First-principles data

According to WC, marcasite FeS₂ (space group Pnnm) has a calculated minimum direct energy gap of 1.227 eV.